{"formula": "RhNi4CuAl6", "sg": "Amm2", "case": "neutral interstitial H, simulation box of 24 atoms", "xc": "BEEF-vdW", "D(E) averaged from about 0.4 eV below to about 0.4 eV above EF [states/eV per atom]": 0.353}
{"formula": "Sc3Pd2", "sg": "P4/mbm", "case": "(100)-oriented surface, 10.9 Å thick film", "xc": "HSE12", "remark": "doubtful: it includes the strain energy of another functional's geometry", "specific surface energy [J/m²]": 1.46}